Simulation summary

Crystal & Symmetry & System & Method & Remark & Result \\
\hline
(100)-oriented HfNb$_{2}$Sn surface & P2$_{1}$/m, no. 11 & 12.7 Å thick film & HSE12 & - & work function φ 3.86 eV \\
Sc$_{2}$LiAgSe$_{4}$ & Ima2, no. 46 & - & HSE & - & crystallographic density D$_{x}$ 5.037 g/cm3; average nearest-neighbor distance ⟨d$_{NN}$⟩ 2.614 Å; a-axis lattice constant 9.302 Å; length of lattice vector b 9.281 Å; lattice parameter c 7.951 Å; average distance from Ag to its 4 nearest neighbors 2.655 Å \\
O$_{2}$I & P2$_{1}$/c, no. 14 & neutral vacant O site (Va$_\text{O}$) (site 1 of 4), oxygen-rich, 24 atoms/cell & rev-vdW-DF2 & doubtful: it includes the strain energy of another functional's geometry & energy of formation 1.54 eV \\
KLi₂AsBr₆(101̄0) slab & R3̄ & 7.7 Å thin film & HSE & - & E$_{vac}$ − E$_{CBM}$ 4.74 eV \\